Calculated properties

| Compound | Space group | System | Functional | Remark | Result |
|---|---|---|---|---|---|
| monoclinic ZrO2 | P21/c | N on O's site next to Y on Zr's site, charge +3, spin 1/2, on the O site with 3 Zr at a mean 2.09 Å, about C1 symmetry, nucleus: O with 4 Zr at 2.13 to 2.27 Å, 2.56 Å from the atom with the most spin | HSE | - | isotropic ¹⁷O hyperfine constant A_iso -9.24 MHz; ¹⁷O dipolar hyperfine coupling T (A∥ = a_iso + 2T) -3.21 MHz; CQ(¹⁷O) -1.06 MHz; η 0.46; spin density integrated over the atom's Voronoi cell 0.018 electrons; spin-up minus spin-down s occupation in the atom's PAW sphere 0.001 electrons |
| α-Al2O3 | R-3c | F on O's site next to La on Al's site, charge 0, spin 1/2, about C1 symmetry, nucleus: O with 4 Al at 1.87 to 2.01 Å, 2.01 Å from the atom with the most spin | r2SCAN on HSE06 geometries | this charge is never the stable one; in a test radical the isotropic part was over 25% off the all-electron value | isotropic ¹⁷O hyperfine constant A_iso -46.2 MHz; ¹⁷O dipolar hyperfine coupling T (A∥ = a_iso + 2T) -4.44 MHz |
| ferroelectric orthorhombic HfO2 | - | N atom occupying an O lattice site paired with a N atom occupying an O lattice site, charge +1, spin 1/2, on the O site with 3 Hf at a mean 2.10 Å and the O site with 3 Hf at a mean 2.10 Å, about C1 symmetry, nucleus: O with 4 Hf at 2.14 to 2.25 Å, 3.0 Å from the atom with the most spin | r2SCAN on HSE06 geometries | the electron may be partly the host's own; in a test radical the isotropic part was over 25% off the all-electron value | isotropic ¹⁷O hyperfine constant A_iso -4.84 MHz; ¹⁷O dipolar hyperfine coupling T (A∥ = a_iso + 2T) -1.42 MHz |
| HfZrO4 | Pc, #7 | N atom occupying an O lattice site paired with an Al atom occupying a Zr lattice site, polar orthorhombic phase, Hf and Zr in alternate (001) planes, charge -1, spin 1/2, on the O site with 1 Hf and 2 Zr at a mean 2.11 Å, about C1 symmetry, nucleus: O with 2 Zr at 2.02 to 2.20 Å and 1 Hf at 2.12 Å, 2.7 Å from the atom with the most spin | PBEsol on HSE06 geometries | - | isotropic ¹⁷O hyperfine constant A_iso -11.1 MHz; ¹⁷O dipolar hyperfine coupling T (A∥ = a_iso + 2T) -9.06 MHz; CQ(¹⁷O) 1.32 MHz; spin density integrated over the atom's Voronoi cell 0.057 electrons |